{"compound": "junction between Ge0.5Si0.5 and Sn0.0625Si0.9375 (substrate: Ge0.5Si0.5(001))", "method": "HSE06 with spin–orbit coupling", "conduction band offset (Sn0.0625Si0.9375 relative to Ge0.5Si0.5) [eV]": -0.302, "valence band offset (Ge0.5Si0.5 relative to Sn0.0625Si0.9375) [eV]": 0.193, "calculated bandgap of Ge0.5Si0.5 [eV]": 0.968, "calculated bandgap of Sn0.0625Si0.9375 [eV]": 0.859}
{"compound": "junction between Mg0.9375Cd0.0625S and Ge (substrate: GaAs(110))", "method": "HSE06 with spin–orbit coupling", "remark": "this method failed a lab check: barrier for electrons", "conduction band offset (Ge relative to Mg0.9375Cd0.0625S) [eV]": -0.427}
{"compound": "CdS0.5Se0.5/Hg0.125Zn0.125Cd0.75S on InP(110)", "method": "HSE06 with spin–orbit coupling", "conduction band offset (Hg0.125Zn0.125Cd0.75S relative to CdS0.5Se0.5) [eV]": -0.114, "valence band offset (CdS0.5Se0.5 relative to Hg0.125Zn0.125Cd0.75S) [eV]": 0.272, "calculated bandgap of CdS0.5Se0.5 [eV]": 1.67, "calculated bandgap of Hg0.125Zn0.125Cd0.75S [eV]": 1.83}
{"compound": "junction between Ga0.8125In0.1875As and In0.1875Al0.0625Ga0.75As0.75Sb0.25 (substrate: GaAs(001))", "method": "HSE06 with spin–orbit coupling", "conduction band offset (In0.1875Al0.0625Ga0.75As0.75Sb0.25 relative to Ga0.8125In0.1875As) [eV]": 0.136, "valence band offset (Ga0.8125In0.1875As relative to In0.1875Al0.0625Ga0.75As0.75Sb0.25) [eV]": -0.358, "calculated bandgap of Ga0.8125In0.1875As [eV]": 1.03, "calculated bandgap of In0.1875Al0.0625Ga0.75As0.75Sb0.25 [eV]": 0.813}
{"compound": "junction between Mg0.625Hg0.375Te and Hg0.1875Cd0.8125S0.4375Te0.5625 (substrate: Hg0.3125Mg0.6875Te(001))", "method": "HSE06 with spin–orbit coupling", "conduction band offset (Hg0.1875Cd0.8125S0.4375Te0.5625 relative to Mg0.625Hg0.375Te) [eV]": -0.508, "valence band offset (Mg0.625Hg0.375Te relative to Hg0.1875Cd0.8125S0.4375Te0.5625) [eV]": -0.0722, "calculated bandgap of Mg0.625Hg0.375Te [eV]": 1.45, "calculated bandgap of Hg0.1875Cd0.8125S0.4375Te0.5625 [eV]": 0.874}
{"compound": "junction between GaSb and InSb0.125As0.875 (substrate: GaSb(001))", "method": "HSE06 with spin–orbit coupling", "conduction band offset (InSb0.125As0.875 relative to GaSb) [eV]": -0.870, "valence band offset (GaSb relative to InSb0.125As0.875) [eV]": 0.416, "calculated bandgap of GaSb [eV]": 0.589, "calculated bandgap of InSb0.125As0.875 [eV]": 0.135}
{"compound": "junction between Ga0.5In0.5P and In0.375Al0.625As0.5P0.5 (substrate: GaAs(001))", "method": "HSE06 with spin–orbit coupling", "conduction band offset (In0.375Al0.625As0.5P0.5 relative to Ga0.5In0.5P) [eV]": 0.0532, "valence band offset (Ga0.5In0.5P relative to In0.375Al0.625As0.5P0.5) [eV]": 0.00787, "calculated bandgap of Ga0.5In0.5P [eV]": 1.94, "calculated bandgap of In0.375Al0.625As0.5P0.5 [eV]": 2.00}
{"compound": "junction between MgSe0.6875S0.3125 and Cd0.5Hg0.5S (substrate: InP(001))", "method": "HSE06 with spin–orbit coupling", "conduction band offset (Cd0.5Hg0.5S relative to MgSe0.6875S0.3125) [eV]": -1.87, "valence band offset (MgSe0.6875S0.3125 relative to Cd0.5Hg0.5S) [eV]": -0.623, "calculated bandgap of MgSe0.6875S0.3125 [eV]": 3.65, "calculated bandgap of Cd0.5Hg0.5S [eV]": 1.16}
{"compound": "GaAs0.875P0.125/Al0.5625Ga0.4375As on GaAs(001)", "method": "HSE06 with spin–orbit coupling", "conduction band offset (Al0.5625Ga0.4375As relative to GaAs0.875P0.125) [eV]": 0.261, "valence band offset (GaAs0.875P0.125 relative to Al0.5625Ga0.4375As) [eV]": 0.294, "calculated bandgap of GaAs0.875P0.125 [eV]": 1.40, "calculated bandgap of Al0.5625Ga0.4375As [eV]": 1.96}
{"compound": "β-AlIn0.5Ga0.5O3/β-Al1.25In0.5Ga0.25O3 on β-Al1.25In0.5Ga0.25O3(010)", "method": "a dielectric-dependent hybrid with spin–orbit coupling", "conduction band offset (β-Al1.25In0.5Ga0.25O3 relative to β-AlIn0.5Ga0.5O3) [eV]": 0.353, "calculated bandgap of β-AlIn0.5Ga0.5O3 [eV]": 5.16, "calculated bandgap of β-Al1.25In0.5Ga0.25O3 [eV]": 5.59}
{"compound": "junction between Cd0.8125Zn0.1875Se and CdSe (substrate: Zn0.125Cd0.875Se(001))", "method": "HSE06 with spin–orbit coupling", "conduction band offset (CdSe relative to Cd0.8125Zn0.1875Se) [eV]": -0.0814, "valence band offset (Cd0.8125Zn0.1875Se relative to CdSe) [eV]": -0.0224, "calculated bandgap of Cd0.8125Zn0.1875Se [eV]": 1.48, "calculated bandgap of CdSe [eV]": 1.37}
{"compound": "junction between InSb and AlSb (substrate: In0.5Al0.5Sb(001))", "method": "HSE06 with spin–orbit coupling", "conduction band offset (AlSb relative to InSb) [eV]": 0.616, "valence band offset (InSb relative to AlSb) [eV]": 0.452, "calculated bandgap of InSb [eV]": 0.115, "calculated bandgap of AlSb [eV]": 1.18}
{"compound": "In0.3125Al0.6875As0.6875Sb0.3125/Al0.9375Ga0.0625As0.1875Sb0.8125 on InP0.8125Sb0.1875(110)", "method": "HSE06 with spin–orbit coupling", "conduction band offset (Al0.9375Ga0.0625As0.1875Sb0.8125 relative to In0.3125Al0.6875As0.6875Sb0.3125) [eV]": 0.261, "valence band offset (In0.3125Al0.6875As0.6875Sb0.3125 relative to Al0.9375Ga0.0625As0.1875Sb0.8125) [eV]": -0.221, "calculated bandgap of In0.3125Al0.6875As0.6875Sb0.3125 [eV]": 1.30, "calculated bandgap of Al0.9375Ga0.0625As0.1875Sb0.8125 [eV]": 1.34}
{"compound": "ZnTe/Cd0.5625Mg0.4375Se on GaSb(001)", "method": "HSE06 with spin–orbit coupling", "conduction band offset (Cd0.5625Mg0.4375Se relative to ZnTe) [eV]": -0.909, "valence band offset (ZnTe relative to Cd0.5625Mg0.4375Se) [eV]": 1.12, "calculated bandgap of ZnTe [eV]": 1.96, "calculated bandgap of Cd0.5625Mg0.4375Se [eV]": 2.17}
{"compound": "GaAs0.3125Sb0.6875/Al0.875Ga0.125As0.4375Sb0.5625 on InP(001)", "method": "HSE06 with spin–orbit coupling", "conduction band offset (Al0.875Ga0.125As0.4375Sb0.5625 relative to GaAs0.3125Sb0.6875) [eV]": 0.318, "valence band offset (GaAs0.3125Sb0.6875 relative to Al0.875Ga0.125As0.4375Sb0.5625) [eV]": 0.511, "calculated bandgap of GaAs0.3125Sb0.6875 [eV]": 0.652, "calculated bandgap of Al0.875Ga0.125As0.4375Sb0.5625 [eV]": 1.48}
{"compound": "junction between Al0.9375Ga0.0625As0.625P0.375 and GaAs (substrate: GaAs(001))", "method": "HSE06 with spin–orbit coupling", "conduction band offset (GaAs relative to Al0.9375Ga0.0625As0.625P0.375) [eV]": 0.0467, "valence band offset (Al0.9375Ga0.0625As0.625P0.375 relative to GaAs) [eV]": -0.669, "calculated bandgap of Al0.9375Ga0.0625As0.625P0.375 [eV]": 1.93, "calculated bandgap of GaAs [eV]": 1.30}
{"compound": "junction between MgSe and ZnTe (substrate: ZnSe0.25Te0.75(001))", "method": "HSE06 with spin–orbit coupling", "conduction band offset (ZnTe relative to MgSe) [eV]": 0.367, "valence band offset (MgSe relative to ZnTe) [eV]": -1.84, "calculated bandgap of MgSe [eV]": 3.49, "calculated bandgap of ZnTe [eV]": 2.01}
{"compound": "junction between GaSb and InSb0.0625As0.9375 (substrate: InAs(110))", "method": "HSE06 with spin–orbit coupling", "conduction band offset (InSb0.0625As0.9375 relative to GaSb) [eV]": -0.929, "valence band offset (GaSb relative to InSb0.0625As0.9375) [eV]": 0.530, "calculated bandgap of GaSb [eV]": 0.619, "calculated bandgap of InSb0.0625As0.9375 [eV]": 0.221}
{"compound": "β-Al0.25In0.25Ga1.5O3/β-Al0.5In0.5GaO3 on β-In0.5Ga1.5O3(−201)", "method": "a dielectric-dependent hybrid with spin–orbit coupling", "conduction band offset (β-Al0.5In0.5GaO3 relative to β-Al0.25In0.25Ga1.5O3) [eV]": 0.173, "calculated bandgap of β-Al0.25In0.25Ga1.5O3 [eV]": 4.64, "calculated bandgap of β-Al0.5In0.5GaO3 [eV]": 4.59}
{"compound": "junction between Cd0.5Hg0.5Te and Hg0.5Zn0.25Mg0.25Te (substrate: CdTe(001))", "method": "HSE06 with spin–orbit coupling", "conduction band offset (Hg0.5Zn0.25Mg0.25Te relative to Cd0.5Hg0.5Te) [eV]": 0.267, "valence band offset (Cd0.5Hg0.5Te relative to Hg0.5Zn0.25Mg0.25Te) [eV]": 0.108, "calculated bandgap of Cd0.5Hg0.5Te [eV]": 0.425, "calculated bandgap of Hg0.5Zn0.25Mg0.25Te [eV]": 0.800}
{"compound": "Al0.1875Ga0.8125Sb/Al0.6875Ga0.3125Sb on GaSb(001)", "method": "HSE06 with spin–orbit coupling", "conduction band offset (Al0.6875Ga0.3125Sb relative to Al0.1875Ga0.8125Sb) [eV]": 0.314, "valence band offset (Al0.1875Ga0.8125Sb relative to Al0.6875Ga0.3125Sb) [eV]": 0.222, "calculated bandgap of Al0.1875Ga0.8125Sb [eV]": 0.800, "calculated bandgap of Al0.6875Ga0.3125Sb [eV]": 1.34}
{"compound": "junction between GaAs and Ga0.5Al0.5As (substrate: GaAs(001))", "method": "HSE06 with spin–orbit coupling", "conduction band offset (Ga0.5Al0.5As relative to GaAs) [eV]": 0.362, "valence band offset (GaAs relative to Ga0.5Al0.5As) [eV]": 0.288, "calculated bandgap of GaAs [eV]": 1.30, "calculated bandgap of Ga0.5Al0.5As [eV]": 1.95, "experiment": "the interface of GaAs with Ga0.5Al0.5As: valence band offset 210 meV (in size, deduced from two-dimensional hole gas at modulation-doped heterojunction)"}
{"compound": "ZnSe0.875Te0.125/ZnSe on ZnSe(001)", "method": "HSE06 with spin–orbit coupling", "conduction band offset (ZnSe relative to ZnSe0.875Te0.125) [eV]": -0.0229, "valence band offset (ZnSe0.875Te0.125 relative to ZnSe) [eV]": 0.275, "calculated bandgap of ZnSe0.875Te0.125 [eV]": 2.07, "calculated bandgap of ZnSe [eV]": 2.32}
{"compound": "junction between Ga0.3125Al0.6875As and Ga0.625In0.375As (substrate: GaAs(001))", "method": "HSE06 with spin–orbit coupling", "conduction band offset (Ga0.625In0.375As relative to Ga0.3125Al0.6875As) [eV]": -0.594, "valence band offset (Ga0.3125Al0.6875As relative to Ga0.625In0.375As) [eV]": -0.537, "calculated bandgap of Ga0.3125Al0.6875As [eV]": 1.95, "calculated bandgap of Ga0.625In0.375As [eV]": 0.823}